An O atom (bonded to 1 Ga and 2 Zn; 3.09 Å from the defect) at an O vacancy (charge 0; the missing O was bonded to 1 In, 1 Ga and 1 Zn; nearest metals Zn at 1.7 Å, In at 2.0 Å, Ga at 2.6 Å, Zn at 3.2 Å and Ga at 3.6 Å) in amorphous In-Ga-Zn oxide (In:Ga:Zn = 1:3:2) was studied in LAK on r²SCAN geometries (remark: such values missed their lab check; a learned potential made the glass), where its ¹⁷O C_Q equals 4.65 MHz.

Mn substituting for Al at the (112)[1-10] symmetric tilt grain boundary in θ-CuAl2 (1.21 solute atoms per nm²) was studied in DFT (LDA) (remark: may include another fault beside the boundary; a lower structure may exist), where its magnetic moment at the Mn solute site equals 3.02 Bohr magnetons.

An S atom (bonded to 2 C, and to Ru of the surface) of intact adsorbed thiophene on Ru(0001), with a quarter layer of O in hcp hollows (2×2) (coverage 0.99 per nm²) was studied in PBEsol ΔSCF on r²SCAN+rVV10 geometries (remark: its lab check passed, but had no case like this; partly dissociated, with a bond stretched by over 18%; a bond of the surface opens), where its S 2p3/2 binding energy (referenced to the Fermi level, calibrated to one measured line) equals 162.51 eV.

Within binary-encounter-Bethe (BEB) theory on Hartree-Fock orbitals with an ωB97M-V threshold, gaseous Ga(O)H (name: hydridooxogallium) (remark: not checked against measurements) is found to have an electron-impact total ionization cross section (TICS) at 70 eV of 5.34 Å², an electron-impact total ionization cross section (TICS) at 100 eV of 5.31 Å², an electron-impact total ionization cross section (TICS) at 200 eV of 4.48 Å², an electron-impact total ionization cross section (TICS) at 500 eV of 2.88 Å² and an electron-impact total ionization cross section (TICS) at 1000 eV of 1.85 Å².

the monoclinic P21/c phase of Hf0.5Zr0.5O2 with 3.12 cat.% Ca, a compensating O-vacancy site fraction of 1.56% and an uncompensated one of 3.12% (stress-free, Zr16Hf15CaO61 SQS supercell, one configuration) was studied in r²SCAN+rVV10, where its mean net Bader charge of Ca equals 1.57 e, its mean net Bader charge of Hf equals 2.68 e, its mean net Bader charge of Zr equals 2.56 e and its mean net Bader charge of O equals -1.36 e.

a proton bound to N at the 180° domain wall on (21-30) in wurtzite AlN (an IDB* with a kink every 2½ cells, whose step moves those kinks, charge +1, one defect per 82 Å² of wall) was studied in PBEsol on r²SCAN+rVV10 geometries (remark: not checked against measurements), where its barrier to domain-wall motion in the defect-free reference, same wall area equals 0.940 eV.

Within ωB97X-D3(BJ), the protolytic ligand substitution of WF6(g) with (CH3)3CNH2(g) that produces W((CH3)3CNH)F5(g) and releases HF(g) is found to have a molar reaction entropy Δ_rS at T = 298 K and p = 1 bar of -11.9 J/(mol K) and a ΔZPE_rxn of -8.2 kJ/mol.

Within transition-state theory on PBEsol with r²SCAN+rVV10's prefactor, a single Ru adatom on one layer of pseudomorphic Mo on Ta(110) (remark: not checked against measurements; the added element's arrangement is assumed; the prefactor is assumed, and may be tenfold off) is found to have a surface exchange rate per path for the adatom at 25 °C of 8.3e-07 s⁻¹, a surface exchange rate per path for the adatom at 100 °C of 0.0043 s⁻¹, a surface exchange rate per path for the adatom at 250 °C of 74 s⁻¹ and a surface exchange rate per path for the adatom at 400 °C of 17000 s⁻¹.

the gas-phase reaction GaCl2(NH2) → GaCl2 + NH2 was studied in PBE0-D3(BJ), where its Ga-L bond length in the reactant (L = leaving ligand, bound through N) equals 1.783 Å, its overall Wiberg-Mayer bond order between the leaving ligand and the rest of the complex equals 1.02, its relaxed force constant of the dissociating bond equals 329 N/m, its Bader fragment charge of the leaving ligand before dissociation equals -0.49 e and its bond snapping energy (electronic, unrelaxed fragments) equals 371 kJ/mol.

Interstitial Co in wurtzite GaN (P63mc) (charge +2, spin 3/2, about C3v symmetry, nucleus: N with 4 Ga at 2.00 to 2.09 Å and 1 Co at 2.04 Å, 2.04 Å from the atom with the most spin, mean of 3 alike) was studied in r²SCAN on HSE06 geometries (remark: in a test radical the isotropic part was over 25% off the all-electron value), where its ¹⁴N Fermi contact hyperfine constant equals 7.76 MHz and its axial part b of the ¹⁴N hyperfine interaction (A∥ = a_iso + 2b) equals 1.04 MHz.

the conversion of [SnF4(OH)2]²⁻ and HF to [SnF5(OH)]²⁻ and H2O in the aqueous phase was studied in LC-ωPBE-D3(BJ)/SMD//B3LYP-D4 with no outer waters (remark: not checked against measurements, and ωB97M-V/SMD's mean absolute error on binding constants is 8.1 log units), where its common logarithm of the reaction equilibrium constant at 25 °C equals 9.2.

Within LAK on r²SCAN geometries, a Ga atom (neighbours O at 1.87, 1.92, 1.99 and 2.21 Å; nearest metal Ga at 2.89 Å; 1.8 Å from the defect) with the most spin in its sphere at an O vacancy (charge +1; the missing O was bonded to 2 Ga and 1 Zn; nearest metals Ga at 1.8 Å, Zn at 2.0 Å, Ga at 2.7 Å, Ga at 3.5 Å and Ga at 3.6 Å) in Ga-Zn-O in the amorphous phase (Ga:Zn at. ratio 1:1) (remark: not checked against measurements; a learned potential made the glass; the isotropic part lacks core polarization; this form is never the stable one in HSE06) is found to have a ⁶⁹Ga Fermi-contact hyperfine constant of 2709 MHz, a ⁶⁹Ga hyperfine tensor principal component with the smallest absolute value of 2633 MHz, a principal ⁶⁹Ga HFCC (middle in magnitude) of 2635 MHz and a largest-magnitude principal component of the gallium-69 hyperfine interaction of 2859 MHz.